First-principles data

wurtzite GaN [P63mc], Al on Ga's site next to interstitial Li, charge +1; DFT-r2SCAN; Bader charge on a single N atom at 0.1 Å from the defect centre -1.84 e; mean Bader charge per atom for 3 Ga atoms lying 2.0 Å from the defect center 1.58 e; average Bader charge of 2 N atoms 3.1 Å from the defect center (lower-valued of 2 types at that distance) -1.80 e; q_Bader(N) at 3.1 Å from the defect centre (mean of 3 atoms, higher-valued of 2 distinct sets there) -1.63 e; N QTAIM charge (single atom, 3.2 Å from the defect centre, lower-valued of 2 site types there) -1.80 e; Bader charge of one N atom 3.2 Å from the defect center (higher value of the 2 types at that distance) -1.66 e
single adatom of Co on Mo(110) with one quarter of its top-layer sites taken by Cu; RPBE (remark: not checked against measurements; functionals disagree on its spin; the added element's arrangement is assumed); ΔE_hop, easy direction 0.655 eV; exchange diffusion barrier with a surface atom 0.781 eV